Computed values

| Formula | Case | Method | Remark | log10 of the net turnover frequency in s⁻¹ at 150 °C, neglecting competing reactions | log10 of the net turnover frequency in s⁻¹ at 250 °C, neglecting competing reactions | log10 of the net turnover frequency in s⁻¹ at 350 °C, neglecting competing reactions |
|---|---|---|---|---|---|---|
| methylated amorphous SiO₂ with 2.8 × 10¹⁴ Si-CH₃/cm² and 1.4 × 10¹⁴ OH/cm² (SiOCH model) | reaction O-H* + Ru(EtCp)2 → O-Ru(EtCp)* + EtCpH (Ru(EtCp)2 = bis(ethylcyclopentadienyl)ruthenium) at a full inhibitor layer of bis(dimethylamino)dimethylsilane (bound by SiMe2(NMe2)2 + H* → SiC4H12N* + C2H7N; 0.7 per nm²), 1.45 nm² periodic slab, gas held at 10 Pa | transition-state theory on optB88-vdW//r²SCAN+rVV10 | not checked against measurements; an unconfirmed saddle; one patch of a glass that a learned potential made; the slab may have a lower form; with estimated vibrations | -19.3 | -14.8 | -11.8 |